Simulation summary

compound	space group	method	b-axis hole mass m$_{h}$,b [m_e]	hole effective mass at 3° from [10$\bar{1}$] [m_e]	hole effective mass at 4° from [101] [m_e]
monoclinic Cu$_{3}$SnP$_{7}$	#11	r2SCAN	0.31	0.91	1.0